Simulation summary

When missing O atom near the interface of a GeO$_{2}$ film on Ge(001) (3.5 Å into the amorphous GeO2 from interface 2, at a site bonded to 2 Ge) is calculated with TASK (remark: one site in one model; shallow levels aren't counted), the thermodynamically stable charge state across the entire band gap of Ge is 0.00 e.